[CCSD(T)//ωB97X-D3(BJ)] e + WO(NH2)2 → NH2 + WO(NH2)+ + 2e (dissociative ionization, gas phase) (remark: not checked against measurements; some of this molecule's thresholds have a large triples correction; a ground state's spin is unsure): reaction threshold energy from thermochemistry at 0 K = 12.30 eV
[transition-state theory on rev-vdW-DF2//r²SCAN+rVV10 (no better than guessing on published processes)] clean C54-type TiSi2(001) in comparison with amorphous SiO2 at a surface OH concentration of 4.1 per nm², initial uptake of tricarbonyl(trimethylenemethane)ruthenium after the inhibitor acetylacetone (enol) (100 Pa; a layer with a one-molecule gap in each cell wherever it stays), P_prec = 10 Pa (remark: this method missed its lab check on sticking probabilities; first steps on ideal surfaces, not a film's selectivity; one patch of a glass that a learned potential made; the limits are for a further step that takes 1 s or no time; the reference surface relaxed to a lower form; the slab has a lower form; this approach missed its lab check on selectivity; uptake on TiSi2(001) is rough): lower bound on log₁₀(r_TiSi2(001)/r_SiO2) at 250 °C = 7.6, lower bound on log₁₀(r_TiSi2(001)/r_SiO2) at 350 °C = 4.5, upper limit of lg(R_TiSi2(001)/R_SiO2) at T = 250 °C = 10.0, upper limit of lg(R_TiSi2(001)/R_SiO2) at T = 350 °C = 11.6
[PBE0-D3(BJ)//ωB97X-D3(BJ)] the gas-phase oxidative addition Ru(chd)(CO)2 + SiH2Cl2 → RuH(SiHCl2)(chd)(CO)2, chd: 1,3-cyclohexadiene (remark: the same calculation in ωB97M-V missed its lab check on transition metals' reaction enthalpies; a species has a lower, rearranged form; the bond is only partly broken in the product): ΔH of reaction at 298 K = -131.4 kJ/mol
[transition-state theory on r²SCAN+rVV10] otherwise clean (2×1)-Si(001) with a lone C atom right below the active site, reaction SiH2* → SiH* + H* (decomposition of an adsorbed fragment; the group's H moves to a surface Si atom that is bonded to its site) bridging neighbouring atoms of two dimers in one row (Si and Si), slab model with a 2.36 nm² lateral cell (remark: this method missed its lab check on barriers; a state with two lone dangling bonds may have a lower, spin-polarized form): log10 k (k in s⁻¹) at 400 °C = 8.2, log10 k (k in s⁻¹) at 600 °C = 9.3, log10 k (k in s⁻¹) at 800 °C = 10.0, log10 k (k in s⁻¹) at 1000 °C = 10.4
[r²SCAN+rVV10] oxygen-doped wurtzite Al0.75Sc0.25N (12.5% of the anion sites) with 4.17% compensating cation vacancies, 0 GPa, one Al34Sc12N42O6 quasirandom supercell, spatially uniform +P to −P switching through P6_3/mmc (remark: not checked against measurements): ferroelectric switching barrier = 119.6 meV per formula unit, end-point energy difference of the switching path (final minus initial) at fixed dopant arrangement = 23.9 meV per formula unit
[r²SCAN + harmonic transition-state theory] oxygen vacancy (V_O) close to the interface between amorphous Al2O3 and amorphous InGa3Zn2O8, 5.2 Å into the amorphous Al2O3 from interface 1, total charge +2, reaction: H in the O vacancy + H on a nearby anion → the vacancy + H2 (remark: one path at one site in one model; the H2 is bound to the site; the reactants have a lower arrangement; only H's modes are counted; no tunnelling; not checked against measurements): k_f,H/k_f,D at 125 °C = 2.5, k_f,H/k_f,D at 400 °C = 1.7
[PBE0-D3(BJ)] gas-phase reaction BiMe2 → BiMe + Me: Bi-C bond distance to the departing ligand in the reactant complex = 2.254 Å, total WMBO to the leaving ligand = 0.97, relaxed force constant of the bond that breaks = 180 N/m, total Bader charge of the departing ligand in the reactant complex = -0.31 e, vertical bond dissociation energy, electronic energy only = 242 kJ/mol
[ωB97M-V//ωB97X-D3(BJ)] gaseous GaMe2(CH2tBu), name: dimethyl(neopentyl)gallium (remark: the ion is at best metastable): root-mean-square radius of the excess electron's orbital at the optimized anion geometry = 2.4 Å
[rev-vdW-DF2] AlCl3 adsorbed on the bare (110) facet of W, 0.88 intact molecules per nm² (remark: the same calculation in r2SCAN+rVV10 missed its lab check; at best metastable, as a reacted form is lower in r2SCAN+rVV10): ΔE_ads relative to ½ Al2Cl6(g) = -1.82 eV
[r²SCAN+rVV10] Sn-doped Pbcn HfO2 (3.12 cat.% Sn), relaxed lattice parameters and positions (zero stress), one Hf31SnO64 SQS, no configurational averaging: Bader charge of Sn (average) = 2.62 e, Bader charge of Hf (average) = 2.74 e, Bader charge of O (average) = -1.37 e
[scalar-relativistic r²SCAN] pair of neutral Zr and Te atoms in vacuum, different orbitals for different spins, lowest state found: 2M_S at R = 0.8 Å = 0.00, 2M_S at R = 0.9 Å = 0.00, 2M_S at R = 1 Å = 0.00, 2M_S at R = 1.1 Å = 0.00, 2M_S at R = 1.2 Å = 2, 2M_S at R = 1.3 Å = 2
[r²SCAN+rVV10] amorphous HfO2 surface with an F coverage of 6.7 nm⁻², reaction Hf(CH3)3* + F* → Hf vacancy + HfF(CH3)3(g) at a top Hf atom (originally bonded to 5 F and 1 O), periodic surface cell, 1.19 nm² in area (remark: not checked against measurements; one patch of a glass that a learned potential made; the surface is metastable, as it has a lower form): E_des(etch product) = 3.67 eV
[r²SCAN ΔSCF] amorphous phase of In-Ga-Zn-O with 2:1:3 cation stoichiometry, Zn atom (with a share of the trapped electrons; neighbours O at 1.94, 2.03 and 2.05 Å; nearest metal In at 2.80 Å; 1.71 Å from the defect) at an O vacancy (charge 0; the missing O was bonded to 1 In, 1 Ga and 2 Zn; nearest metals Zn at 1.7 Å, In at 1.7 Å, Ga at 2.0 Å, Zn at 2.4 Å and Zn at 3.5 Å) (remark: not checked against measurements; a learned potential made the glass; it may ionize in a larger cell; includes a lasting rearrangement of the glass): Zn 2p chemical shift in binding energy, referenced to the average of all Zn sites in the defect-free film = 0.14 eV
[rev-vdW-DF2] the reaction Al(CH3)2* → Al(CH3)* + CH3* on Al/Ni-terminated NiAl(110) precovered with 6.4 CH per nm², 0.94 nm² cell (remark: this method missed its lab check on clean surfaces' barriers; the layer has a lower arrangement that the search missed): forward activation barrier from the adsorbed reactant = 0.46 eV, change in transition-state energy from the clean surface, with both energies relative to the gas = -0.19 eV
[RPBE//r²SCAN+rVV10] clean GaN(000-1) surface with gallium adatoms in a (2×2) arrangement, reaction AlCH3(g) → AlCH3* (adsorption of a growth species), slab model with a 1.05 nm² lateral cell (remark: not checked against measurements; a bond of the slab itself opens): E_ad (< 0 for a bound adsorbate) = -4.52 eV
[transition-state theory on optB88-vdW//r²SCAN+rVV10] hydroxylated hexagonal La2O3(0001), with 10.0 OH per nm², butanethiol adsorbed, 1.20 nm² cell, gas at 10 Pa (remark: not checked against measurements; includes a rearrangement of the surface; the slab has a lower form; the surface has many forms, and lower ones may exist): log10 of the equilibrium fractional coverage by the intact molecule at 250 °C, ignoring reactions = -5.7
[optB88-vdW//r²SCAN+rVV10] amorphous TiO2 with 4.1×10¹⁴ OH/cm², reaction Hf(NO3)4 → Hf(NO3)3* + NO3*, 1.46 nm² of surface per supercell (remark: not checked against measurements; one patch of a glass that a learned potential made): ΔE, separated reactants → adsorbed products, annealed surface = -1.68 eV
[PBEsol on r²SCAN+rVV10 geometries] perovskite phase of SrSnO3, (111) film at 0% biaxial strain, space group Pnma, pseudocubic axes a ≤ b ≤ c (remark: not checked against measurements): mean Z*_aa(Sr) = 2.50 e, average Sr Born charge Z* parallel to b = 2.54 e, ⟨Z*_cc⟩ of Sr = 2.54 e, mean Z*_aa(Sn) = 4.29 e, average Sn Born charge Z* parallel to b = 4.28 e, ⟨Z*_cc⟩ of Sn = 4.28 e
[binary-encounter-Bethe (BEB) theory on Hartree-Fock orbitals with an ωB97M-V threshold] gaseous InMe3(C2H4), name: (ethylene)trimethylindium (remark: not checked against measurements): total electron-impact ionization cross section at 10 eV = 0.459 Å², total electron-impact ionization cross section at 12 eV = 1.32 Å², total electron-impact ionization cross section at 15 eV = 3.02 Å², total electron-impact ionization cross section at 20 eV = 7.17 Å², total electron-impact ionization cross section at 30 eV = 12.9 Å², total electron-impact ionization cross section at 50 eV = 17.8 Å²
[HSE06] Si2N2O in Cmc21, Al on Si's site next to a vacancy of N, charge +1, spin 1/2, about C1 symmetry, nucleus: Si with 1 O at 1.62 Å and 3 N at 1.71 to 1.75 Å, 2.89 Å from the atom with the most spin (remark: this charge is never the stable one; not fully relaxed; the isotropic part lacks core polarization): smallest-magnitude principal value of the ²⁹Si hyperfine tensor = -11.7 MHz, ²⁹Si A-tensor principal component of second-largest magnitude = -11.9 MHz, ²⁹Si HF tensor principal value A_ii (largest in magnitude) = -15.7 MHz
[rev-vdW-DF2] surface reaction AlH2F_ads → AlHF_ads + H_ads on single-crystal Rh(111) (remark: this method missed its lab check; a bond is so stretched that an adsorbate may be little more than its pieces): forward activation barrier from the adsorbed reactant = 0.03 eV
[r²SCAN+rVV10//rev-vdW-DF2] surface reaction NH* + O* → OH* + N* on the Al/Co-terminated CoAl(110) surface (remark: not checked against measurements; the slab's lower magnetic state isn't used): surface reaction energy ΔE, each adsorbate in its own cell = 0.30 eV
[r²SCAN+rVV10//rev-vdW-DF2] PtAl2 in Fm-3m, (221) surface, outer planes as cut: Al2/Pt/Al2/Pt at depths of 0.0/0.5/1.0/1.5 Å (remark: not checked against measurements; the surface reconstructs far from this termination): E_surf (at mid-range chemical potentials) = 1.5 J/m^2
[ωB97M-V//ωB97X-D3(BJ)] the gas-phase dissociation GeH(OH)3 → GeH(OH)2 + OH (remark: not checked against measurements): D_0 = 4.46 eV
[RPBE//rev-vdW-DF2] bond-breaking step that turns adsorbed Hf(NH2)Cl3 into adsorbed Hf(NH)Cl3 plus hydrogen adatom on Hf/N-terminated HfN(100) (remark: this method puts whole depositions too far uphill; the program warned about an electronic state): surface reaction energy ΔE, each adsorbate in its own cell = -0.37 eV
[r²SCAN on HSE06 geometries] β-Si3N4 in P6_3/m, P-on-Si substitution (P_Si), charge 0, spin 1/2, about C1 symmetry, nucleus: Si with 4 N at 1.72 to 1.74 Å, 3.13 Å from the atom with the most spin (remark: this charge is never the stable one): ∫(ρ↑ − ρ↓) dV over the atom's Voronoi cell = 0.030 electrons
[ωB97X-D3(BJ)] the gas-phase reaction Si(CH3)3(N(CH3)2) + cyclo[NHSiH2NHSiH2] → Si(CH3)3(NHSiH2NHSiH2N(CH3)2), second reactant: a molecular model of a silazane ring of two Si; surface modeled: silicon nitride: Si···N distance for the cleaved bond in the product = 4.13 Å, Mayer bond index for the cleaved Si-N bond in the product = 0.00, Si-N distance (shorter new bond in the product) = 1.72 Å, Si-N Mayer bond order (shorter new bond in the product) = 1.09, Si-N distance (longer new bond in the product) = 1.74 Å, Si-N Mayer bond order (longer new bond in the product) = 1.04
[r²SCAN+rVV10] tetragonal P42/nmc HfO2 with Al substituting 18.8% of the cation sites and charge-compensating vacancies on 4.69% of the O sites, relaxed lattice parameters and positions (zero stress), one Hf26Al6O61 SQS, no configurational averaging (remark: not checked against measurements; the tetragonal cell is distorted, and is tetragonal only on average): ⟨ε_∞⟩ = 4.38
[scalar-relativistic Hartree-Fock] pair of neutral Pt and Pb atoms in vacuum, lowest-energy electronic solution found, vs. two non-interacting atoms (remark: not checked against measurements): E_int at R = 0.45 Å = 8303.4 eV, E_int at R = 0.5 Å = 5775.4 eV, E_int at R = 0.6 Å = 3039.1 eV, E_int at R = 0.7 Å = 1720.0 eV, E_int at R = 0.8 Å = 1015.8 eV, E_int at R = 0.9 Å = 621.4 eV
[HSE06-D3//r²SCAN+rVV10] H2S adsorbed on Si(111), with one OH on each top Si atom, coverage 0.87 per nm², intact (remark: not checked against measurements; an idealized termination): E_ads (negative for stable adsorption) = -0.48 eV
[ωB97X-D3(BJ)] gaseous TaCl4(OiPr), name: tetrachloro(isopropoxo)tantalum: smallest tantalum–chlorine internuclear separation (central atom to ligand) = 2.296 Å, longest Ta–Cl distance from the central atom to a ligand = 2.344 Å, d(Ta–O) = 1.813 Å, smallest angle between two Ta–Cl bonds at the same Ta atom = 88 degrees, max. bond angle Cl-Ta-Cl = 176 degrees, smallest Cl–Ta–O bond angle = 90 degrees
[rev-vdW-DF2] CH3CHCH2N(CH3)CH3(a) → CH3CHCH2(a) + N(CH3)2(a), θ-CuAl2(001), Al termination (remark: this method missed its lab check): forward activation barrier from the adsorbed reactant = 1.09 eV